Calculated properties

According to r²SCAN molecular dynamics, a recoiling Sb atom in Sb2Te3 (tetradymite structure, bonded to 6 Te, 140-atom cell at 0 K, at r2SCAN+rVV10's lattice, kicked along [-1 0.39 0.61 0.14], 19° from pointing at a bonded neighbour, on a line that passes 1.0 Å from the Te atom 2.8 Å ahead, one trajectory after a recoil of 20.6 eV) has a kinetic energy of the struck atom (at 6.94 fs) of 20.15 eV, a kinetic energy of the struck atom (at 10.94 fs) of 19.20 eV, a kinetic energy of the struck atom (at 15.07 fs) of 17.25 eV, a kinetic energy of the struck atom (at 24.51 fs) of 9.08 eV, a kinetic energy of the struck atom (at 34.26 fs) of 4.67 eV and a kinetic energy of the struck atom (at 52.62 fs) of 4.13 eV. According to r²SCAN molecular dynamics, a recoiling B atom in BN (hexagonal BN structure, bonded to 3 N, 192-atom cell at 0 K, at r2SCAN+rVV10's lattice, kicked about 3° off [0001], 88° from pointing at a bonded neighbour, on a line that passes 0.2 Å from the N atom 3.2 Å ahead, one trajectory after a recoil of 39.1 eV) has a kinetic energy of the struck atom (at 22.97 fs) of 1.44 eV, a kinetic energy of the struck atom (at 34.95 fs) of 4.58 eV, a kinetic energy of the struck atom (at 50.59 fs) of 3.61 eV, a kinetic energy of the struck atom (at 76.27 fs) of 4.11 eV, a kinetic energy of the struck atom (at 114.59 fs) of 1.74 eV and a kinetic energy of the struck atom (at 171.14 fs) of 1.50 eV. At the r²SCAN molecular dynamics level, a recoiling Al atom in AlSb (space group F-43m) (bonded to 4 Sb, 144-atom cell at 0 K, kicked along [-1 -0.72 0.65], 11° from pointing at a bonded neighbour, on a line that passes 0.5 Å from the Sb atom 2.6 Å ahead, one trajectory after a recoil of 18.8 eV) shows a kinetic energy of the struck atom (at 3.91 fs) of 17.54 eV, a kinetic energy of the struck atom (at 4.91 fs) of 16.62 eV, a kinetic energy of the struck atom (at 7.02 fs) of 13.52 eV, a kinetic energy of the struck atom (at 10.88 fs) of 4.96 eV, a kinetic energy of the struck atom (at 16.12 fs) of 3.03 eV and a kinetic energy of the struck atom (at 24.43 fs) of 8.33 eV. According to r²SCAN molecular dynamics, a recoiling W atom in WS2 (2H polytype, bonded to 6 S, 150-atom cell at 0 K, at r2SCAN+rVV10's lattice, kicked about 3° off [-1010], 38° from pointing at a bonded neighbour, on a line that passes 1.5 Å from the S atom 1.9 Å ahead, one trajectory after a recoil of 32.6 eV) (remark: may be off, as a trajectory didn't conserve energy well) has a kinetic energy of the struck atom (at 97.92 fs) of 0.83 eV, a kinetic energy of the struck atom (at 139.74 fs) of 1.18 eV, a kinetic energy of the struck atom (at 208.82 fs) of 0.37 eV, a kinetic energy of the struck atom (at 312.97 fs) of 0.30 eV, a kinetic energy of the struck atom (at 472.44 fs) of 1.16 eV and a kinetic energy of the struck atom (at 706.75 fs) of 0.25 eV.